Simulation summary

Sn2GeS2Se4, As substituting for Se (site 1 of 4) in a sheet, 12.5% As by GGA-PBEsol (remark: doubtful) → net spin moment of the cell 0.314 μB, largest spin moment on one atom 0.040 μB
ordered Ge₀.₇₅Si₀.₂₅ [P6₃mc], As_Ge (next to 1 Ge and 3 Si), (0001)-oriented, in-plane biaxial strain of -1.6%, 1 of 24 sites doped by HSE → calculated gap between filled and empty levels 0.000 eV
L10 NiPt, (110) slab, 9.6 Å thick film by GGA-PBE → mean distance to the nearest neighbour 2.600 Å, distance between the film's outermost nuclei 7.642 Å, shortest distance between two atoms 2.575 Å
Ga2 In3 N6 Sc1 [C2/m] by GGA-PBEsol → volume 11 Å³/atom
ZrTiSn2 [Pmn21], (100) surface, 4.2 Å film by GGA-PBEsol → calculated band gap 0.0 eV
ordered Si₀.₂₅Ge₀.₇₅O₂ [C2] by r²SCAN → volume 15 Å³/atom
Fe1 Pd1 [R3̄m], (112̄0) slab, 6.7 Å thick film by GGA-PBEsol → mean distance to the nearest neighbour 2.543 Å, distance between the film's outermost nuclei 5.347 Å, shortest distance between two atoms 2.440 Å
Ga2 In1 N4 Sc1 [P2/m] by r²SCAN → calculated band gap 1.3 eV
CdTeMoO6 [P-421m], sheet, 1 layer by PBE0@PBE → calculated smallest direct gap 5.475 eV; vs experiment: bulk CdTeMoO6 (tetragonal, P-421m): band gap = 3.59 eV
CaC2-type SrC₂, Ba_Sr, site fraction 1/8 by rVV10 → substitution energy 0.4 eV
S1 Sb2 Te2 [P1], Te_Sb⁰ (site 3 of 6), 30-atom supercell, elemental reference states by PET-MAD-S 1.6+D3(BJ) (machine-learned potential) → defect formation energy 0.9 eV
H2 O6 V2 Zr1, v_H⁰ in a sheet, 33 atoms per supercell by GGA-PBE (remark: doubtful) → electron affinity 4.7 eV
As1 B4 N2 P1 [P3m1] by GGA-PBE → lowest optical phonon at the zone centre (negative if imaginary) 126.5 cm⁻¹
rhombohedral perovskite LaGaO₃ by MS2 → calculated band gap 3.6 eV; vs experiment: LaGaO3 (orthorhombic perovskite, Pnma): band gap = 4.4 eV
Al3 Cu1 [P3̄m1], (101̄0) slab, 9.7 Å thick film by GGA-PBEsol → mean distance to the nearest neighbour 2.546 Å, distance between the film's outermost nuclei 7.345 Å, shortest distance between two atoms 2.470 Å
F2 H4 N2 Sn1 [C2/m] by vdW-DF-C09 (remark: doubtful) → hole mass (harmonic mean over directions) 0.996 m_e
ordered Sn₀.₂₅Si₀.₂₅Ge₀.₅ [C2/m] by GGA-PBE → lattice constant a 13.89 Å, lattice constant b 4.166 Å, lattice constant c 7.229 Å, density 4.709 g/cm³, mean distance to the nearest neighbour 2.490 Å, β of the conventional cell 99.92 °
TaMoSe4 [Pmmn], sheet, 3 layers by PBE+D3(BJ) → mean distance to the nearest neighbour 2.554 Å, height between the outermost atoms 15.99 Å, mean spacing of the layers 6.302 Å
Mg2Zn [P-62m], (10-10) surface, 9.3 Å film by GGA-PBE → surface energy 0.7 J/m2
Pb1 S2 Sn1 [P4/mmm], (110) slab, 5.8 Å thick film by GGA-PBEsol → mean distance to the nearest neighbour 2.595 Å, distance between the film's outermost nuclei 2.944 Å, shortest distance between two atoms 2.539 Å
ordered In₀.₅Ga₀.₅S [R3m], isolated sheet, layer number N = 1 by SCAN (remark: doubtful) → electron affinity 4.5 eV
Li3 P1 S3 Se1 [Cm] by LDA → volume 19 Å³/atom
half-Heusler TiPtGe [F4̄3m], Ir_Pt, site fraction 1/8 by GGA-PBEsol (remark: doubtful) → net spin moment of the cell 0.000 μB, largest spin moment on one atom 0.000 μB
AuCuSn2 [Imm2], (010) surface, 5.3 Å film by r²SCAN (remark: doubtful: it includes the strain energy of another functional's geometry) → surface energy 1.0 J/m2